Simulation summary

PBEsol gives rhombohedral Ti8C5 (titanium carbide) (space group #166) a formation energy of -0.80 eV atom⁻¹.
r2SCAN gives LaAu3Ge2 (space group C2/m) a formation energy of -0.53 eV atom⁻¹.
r2SCAN predicts that monoclinic V3Te4 (vanadium telluride) (space group #12) has a formation energy of -0.59 eV atom⁻¹.
r2SCAN predicts that La2AlCrO6 (space group P21/c) has a formation energy of -3.40 eV atom⁻¹.
r2SCANh predicts that Ca4Ta6O19 (space group I23) has a formation energy of -3.20 eV atom⁻¹.
r2SCAN+rVV10 predicts that monoclinic Ag2CdGeTeS3 (space group #8) has a formation energy of -0.34 eV atom⁻¹.
r2SCAN+rVV10 predicts that Zr2AuSb3 (space group P-4m2) has a formation energy of -0.40 eV atom⁻¹.
r2SCAN+rVV10 predicts that orthorhombic Rb2Ag2HfSe4 (rubidium silver hafnium selenide) (space group #21) has a formation energy of -1.11 eV atom⁻¹.